compound & system & functional & remark & XPS chemical shift ΔE$_b$ of the Ga 2p level relative to its mean in the defect-free film [eV] \\
\hline
non-crystalline InGaZnO$_4$ formed by cooling at 3 kelvin per picosecond & Ga atom (neighbours O at 1.84, 1.84, 1.86 and 1.87 Å; nearest metal Zn at 3.17 Å), defect-free, quenched sample 3 & LAK ΔSCF on r²SCAN geometries & not checked against measurements; a learned potential made the glass & -0.27 \\